First-principles data

[r2SCAN with HSE06 band edges] gallium iodate in P63, hexagonal, Cl_{O}, Wyck. 6c, x/a = 0.05, y/b = 0.22, z/c = 0.89: transition level above valence band (+1/0) = 2.86 eV, transition level below conduction band (+1/0) = 2.05 eV, transition level above valence band (0/-1) = 3.01 eV, transition level below conduction band (0/-1) = 1.89 eV
[DFT-HSE06] Hf2(CN2)N2 in P-3m1, trigonal, v_{N}, 2d site at (1/3, 2/3, 0.61) (remark: further charges may be stable): transition level above valence band (-1/-3) = 3.53 eV, transition level below conduction band (-1/-3) = 0.02 eV
[DFT-HSE06] MgTe2O5 in Pbcn, orthorhombic, F_{O}, 8d: 0.19, 0.21, 0.18: transition level above valence band (+1/-1) = 2.09 eV, transition level below conduction band (+1/-1) = 1.28 eV
[DFT-HSE06] Ca5MgTe6 in C2/m, I on Te's site, site 4i at 0.26 0 0.74: transition level above valence band (+1/0) = 2.35 eV, transition level below conduction band (+1/0) = 0.03 eV
[r2SCAN with HSE06 band edges] RbAlSiO4 in Pna21, orthorhombic, F_{O}, site 4a: 0.01 0.41 0.52: transition level above valence band (+1/0) = 5.12 eV, transition level below conduction band (+1/0) = 1.13 eV, transition level above valence band (0/-1) = 5.21 eV, transition level below conduction band (0/-1) = 1.04 eV
[r2SCAN with HSE06 band edges] bismuth tantalate in Pnna, orthorhombic, Sn_{Bi} (remark: further charges may be stable): transition level above valence band (+1/-1) = 1.97 eV, transition level below conduction band (+1/-1) = 2.48 eV
[r2SCAN with HSE06 band edges] MgO in Fm-3m, interstitial Au (remark: further charges may be stable): transition level above valence band (+3/+2) = 0.83 eV, transition level below conduction band (+3/+2) = 5.71 eV, transition level above valence band (+2/+1) = 1.13 eV, transition level below conduction band (+2/+1) = 5.41 eV, transition level above valence band (+1/0) = 5.19 eV, transition level below conduction band (+1/0) = 1.35 eV
[r2SCAN+rVV10 with HSE06 band edges] Au3NbTe4 in P-43m, cubic, v_{Nb} (remark: further charges may be stable): transition level above valence band (+1/-1) = 0.30 eV, transition level below conduction band (+1/-1) = 1.27 eV, transition level above valence band (-1/-2) = 0.57 eV, transition level below conduction band (-1/-2) = 1.01 eV, transition level above valence band (-2/-3) = 0.77 eV, transition level below conduction band (-2/-3) = 0.80 eV
[r2SCAN with HSE06 band edges] ordered Ga0.5Al0.5N in Pmc21, orthorhombic, v_{N}, at (0.5, 0.34, 0.87) on the 2b Wyckoff position (remark: further charges may be stable): transition level above valence band (0/-1) = 4.19 eV, transition level below conduction band (0/-1) = 0.19 eV
[DFT-HSE06] zinc telluride, v_{Zn}: transition level above valence band (-1/-2) = 0.59 eV, transition level below conduction band (-1/-2) = 1.73 eV
[r2SCAN with HSE06 band edges] ordered Cd0.5Zn0.5O in Pna21, orthorhombic, v_{Cd}: transition level above valence band (-1/-2) = 1.06 eV, transition level below conduction band (-1/-2) = 0.54 eV
[r2SCAN with HSE06 band edges] Ca4AsPO in I4mm, O vacancy (remark: further charges may be stable): transition level above valence band (+2/+1) = 0.08 eV, transition level below conduction band (+2/+1) = 1.95 eV, transition level above valence band (+1/0) = 1.42 eV, transition level below conduction band (+1/0) = 0.61 eV
[r2SCAN with HSE06 band edges] ordered Mg0.5Cd0.5SiAs2 in I-4, tetragonal, Al_{Mg}: transition level above valence band (+1/0) = 1.86 eV, transition level below conduction band (+1/0) = 0.03 eV
[DFT-HSE06] BaCu4S3 in Cmcm, orthorhombic, v_{Cu}, 8f (0, 0.09, 0.52) (remark: The perfect crystal gains by a distortion that a defect or a carrier set off in another calculation, so it is probably unstable at 0 K, and these numbers are for the undistorted form): transition level above valence band (0/-1) = 0.01 eV, transition level below conduction band (0/-1) = 0.87 eV
[DFT-HSE06] Zn2Sn2As3N in C2, monoclinic, O_{As}, site 2a: 0 0.73 0: transition level above valence band (+1/0) = 0.28 eV, transition level below conduction band (+1/0) = 0.00 eV
[r2SCAN+rVV10 with HSE06 band edges] copper(I) tetrabromoaluminate in P-42c, tetragonal, Se_{Br} (remark: further charges may be stable): transition level above valence band (0/-1) = 1.88 eV, transition level below conduction band (0/-1) = 2.11 eV